Sb2Te3 (space group Fdd2, No. 43) by GGA-PBEsol -> formation energy 0.0 eV per atom [observed: Sb2Te3 (rhombohedral, R-3m): formation enthalpy -56.5 kJ/mol (298 K)]